## Ba$_2$CrO$_6$Zr (space group I4/mmm, #139), neutral barium vacancy, simulation box of 30 atoms
DFT-r2SCAN results
density of states N(E) averaged over approximately E$_F$ ± 0.4 eV: 0.201 states/eV per atom
spin polarization near E$_F$: 92.98 %
net magnetic moment of the simulation cell (spin only): 4 μB
largest atomic spin magnetic moment: 1.794 μB

## pyrite-type platinum pernitride, antimony replacing platinum, on 1 of 16 sublattice sites
PET-MAD-S 1.6 (machine-learned potential) results
substitutional energy: 0.94 eV

## AlN$_6$Sc$_2$Y$_3$ (space group C2/m, #12), (010) facet, 4.9-Å-thick slab
r2SCAN+rVV10 results
surface energy per unit area: 3.00 J/m2

## GeSn$_2$Te$_4$ (space group C2/m, #12)
DFT-PBEsol results
Debye temperature derived from elastic moduli: 159.5 K

## LaCo (space group P21/m)
HSEsol results
volume per atom: 22.2 Å3/atom

## Ag$_2$ZnSnS$_4$ (silver zinc tin sulfide) (space group I-42m, #121), manganese replacing tin, on 1 of 4 sublattice sites
DFT-r2SCAN results
net magnetic moment of the simulation cell (spin only): 3.001 μB
largest atomic spin magnetic moment: 3.708 μB

## Ba$_2$H$_3$In$_3$Sn$_3$Sr (space group R3, #146)
PET-OMAD-S (machine-learned potential) results
compression modulus: 37 GPa

## CoPt2Ni (space group R-3m), (11-20) surface, 5.3 Å film
DFT-HSE06 results
remark: doubtful: it includes the strain energy of another functional's geometry
surface energy per unit area: 1.96 J/m2

## GaGeMn (space group P4/nmm, #129), lead replacing gallium, on 1 of 8 sublattice sites
BEEF-vdW results
remark: doubtful
net magnetic moment of the simulation cell (spin only): 19.77 μB

## Ge$_2$LaPd (space group Cmcm, #63), (001) facet, 6.6-Å-thick slab
HISS results
remark: doubtful: it includes the strain energy of another functional's geometry
surface energy per unit area: 1.13 J/m2

## Sr$_3$Bi$_2$ (tristrontium dibismuthide) (space group P-3m1, #164)
DFT-PBEsol results
calculated energy band gap: 0.19 eV

## ClHSc (space group R-3m, #166), two-dimensional (2D) nanosheet, 3 monolayers
DFT-r2SCAN results
calculated energy band gap: 0.00 eV

## LaYCrN4 (space group P21/m), (110) surface, 7.6 Å film
DFT-HSE06 results
calculated minimum vertical band gap: 2.375 eV

## HfPt$_2$ScSr (space group I-4m2, #119)
DFT-PBEsol results
calculated energy band gap: 0.00 eV

## Y5RhAu4 (space group P4/mmm), neutral Y vacancy (site 2 of 3), 40-atom cell, from the pure elements
BLYP results
remark: doubtful: it includes the strain energy of another functional's geometry
defect formation enthalpy ΔH$_f$: 1.78 eV

## LaAlGe (lanthanum aluminum germanide), (110)-oriented film, around 8 angstroms thick, outermost aluminum swapped out for indium
r2SCAN+rVV10 results
calculated energy band gap: 0.00 eV

## Fe$_2$P$_2$O$_7$ (ferrous pyrophosphate) (space group C2/m, #12), (010) facet, 11.9-Å-thick slab
optPBE-vdW results
largest atomic spin magnetic moment: 3.625 μB

## PdSi$_3$Sr (space group I4mm, #107), (100) facet, 4.3-Å-thick slab
DFT-r2SCAN results
workfunction: 3.84 eV

## CuPd$_2$Ta (space group I4/mmm, #139), (100) facet, 3.8-Å-thick slab
DFT-r2SCAN results
workfunction: 4.94 eV

## C$_3$Nb$_2$Ti (space group C2/m, #12), nitrogen replacing carbon (site 1 of 2), on 1 of 18 sublattice sites
r2SCAN+rVV10 results
substitutional energy: -1.51 eV

## AgCu$_2$ (space group P-3m1, #164), cadmium replacing silver, on 1 of 9 sublattice sites
DFT-PBEsol results
substitutional energy: -0.02 eV

## C$_2$Nb$_3$Sn$_2$Ti (space group P3m1, #156)
DFT-r2SCAN results
density of states N(E) averaged over approximately E$_F$ ± 0.4 eV: 0.504 states/eV per atom

## HfZrS4 (space group C2/c)
LC-ωPBE results
median of the optical transition energies: 11.38 eV

## Hf5Rh4Zn (space group P4/mmm)
TASK results
density of states N(E) averaged over approximately E$_F$ ± 0.4 eV: 0.636 states/eV per atom

## cubic potassium tantalate, chromium replacing tantalum, doped with 25% chromium
DFT-r2SCAN results
net magnetic moment of the simulation cell (spin only): 1 μB
largest atomic spin magnetic moment: 1.029 μB

## B$_2$Ni$_3$Pd (space group Pm, #6)
MACE-MPA-0 (machine-learned potential) results
volume per atom: 10.3 Å3/atom

## Bi$_5$GePt$_3$ (space group P31m, #157), (10-10) facet, 17.1-Å-thick slab
DFT-r2SCAN results
surface energy per unit area: 0.63 J/m2

## Pb$_3$SSe$_2$ (space group P-1, #2)
DFT-HSE06 results
calculated largest E$_g$ near the Fermi energy: 0.795 eV
calculated occupied-unoccupied gap: 0.795 eV

## ThOsSi3 (space group I4mm)
mBEEF results
density of states N(E) averaged over approximately E$_F$ ± 0.4 eV: 0.345 states/eV per atom

## Pd$_2$OCl$_2$ (palladium(II) oxychloride) (space group I4$_1$/amd, #141), neutral palladium vacancy, simulation box of 30 atoms
PBEsol+SOC results
remark: doubtful: the moment doesn't fit the electron count, so bands are partly filled on this k-mesh
net magnetic moment of the simulation cell (spin only): 1.771 μB
largest atomic spin magnetic moment: 0.301 μB
maximum absolute m$_{orb}$ over all atomic sites: 0.029 μB

## CdMg$_2$Se$_3$ (space group Cc, #9)
TPSSh results
calculated energy band gap: 2.72 eV

## CoGeO$_3$ (cobalt metagermanate) (space group C2/c, #15), gallium replacing germanium, on 1 of 8 sublattice sites
r2SCAN+rVV10 results
net magnetic moment of the simulation cell (spin only): 25 μB
largest atomic spin magnetic moment: 2.757 μB